When the point defect Vac_O[0] (3-fold site) in rhombohedral FeCuBi2O6 in R3 (vs. pure elements, 40 atoms/cell) is calculated with r²SCAN+rVV10 (remark: not the ground state; doubtful: it includes the strain energy of another functional's geometry), the formation enthalpy is 1.6 eV.
We ran vdW-DF-cx on the point defect Vac_La[0] in tetragonal SrCa2LaRu in P4/mmm (vs. pure elements, 30 atoms/cell) (remark: doubtful: it includes the strain energy of another functional's geometry) and found that its formation enthalpy is 2.9 eV.
When a neutral Se vacancy in La2SbSe in P4/mmm (32-atom cell, from the pure elements) is calculated with GGA-PBEsol, the formation enthalpy is 4.8 eV.
When a neutral Al interstitial in In4Al3P7 in R3m (42-atom cell, from the pure elements) is calculated with MACE-MPA-0+D3(BJ) (machine-learned potential), the formation enthalpy is 1.7 eV.
When the point defect Vac_Zn[0] in triclinic Au10Zn2Bi in P-1 (vs. pure elements, 26 atoms/cell) is calculated with r²SCAN, the formation enthalpy is 0.8 eV.
When the point defect Hf_Nb[0] in trigonal HfTa2NbN4 in P3m1 (vs. pure elements, 32 atoms/cell) is calculated with HSE (remark: doubtful: it includes the strain energy of another functional's geometry), the formation enthalpy is -1.1 eV.
We ran r²SCAN on a neutral Cr vacancy in CrAl2 in Cmcm (48-atom cell, Cr-rich) and found that its formation enthalpy is 1.1 eV.
When the point defect Fe_Si[0] (9-fold site) in monoclinic Zr2FeSi2 in C2/m (vs. pure elements, 30 atoms/cell) is calculated with SevenNet-l3i5 (machine-learned potential), the formation enthalpy is 1.6 eV.
When the point defect Te_Se[0] (site 2 of 2) in monoclinic Cu3Ga3Se2Te4 in Cc (vs. pure elements, 24 atoms/cell) is calculated with r²SCAN+rVV10, the formation enthalpy is 0.4 eV.
When a neutral Hf vacancy (site 2 of 3) in Hf5In3 in Cmmm (32-atom cell, In-rich) is calculated with r²SCAN, the formation enthalpy is 1.6 eV.
When the point defect Al_La[0] in tetragonal La2Rh4AlGe3 in P-4m2 (vs. pure elements, 40 atoms/cell) is calculated with MACE-MPA-0 (machine-learned potential), the formation enthalpy is 3.2 eV.
We ran optB88-vdW on the point defect Y_Rh[0] (site 1 of 3) in orthorhombic Y6RuRh5 in Cmmm (vs. pure elements, 36 atoms/cell) (remark: doubtful: it includes the strain energy of another functional's geometry) and found that its formation enthalpy is 3.1 eV.
We ran LDA on the point defect Vac_Sn[0] (site 2 of 4) in triclinic AuCu5Sn4 in P1 (vs. pure elements, 30 atoms/cell) (remark: doubtful: it includes the strain energy of another functional's geometry) and found that its formation enthalpy is 0.6 eV.
When the point defect Vac_N[0] in cubic K2SrNiN6O12 in Fm-3 (vs. pure elements, 44 atoms/cell) is calculated with r²SCAN, the formation enthalpy is 1.2 eV.
When the point defect Va_Ti[0] in tetragonal TiV4Mo3 in P4/mmm (vs. pure elements, 32 atoms/cell) is calculated with rMS-RPBEl (remark: doubtful: it includes the strain energy of another functional's geometry), the formation enthalpy is 2.8 eV.
We ran GGA-PBEsol on the point defect Ni_Al[0] in tetragonal Hf4NiAl in P4/mcc (vs. pure elements, 24 atoms/cell) and found that its formation enthalpy is 0.1 eV.